CN$_2$Zr$_3$ (P$\bar{6}$m2, hexagonal) by LDA -> calculated VBM–CBM gap 0.00 eV
scandium tin oxide (Sc$_2$Sn$_2$O$_7$) (C2/m, monoclinic) by SevenNet-0 (machine-learned potential) -> wavenumber of the lowest-lying optical phonon at the Brillouin zone centre (negative if imaginary) -94.22 1/cm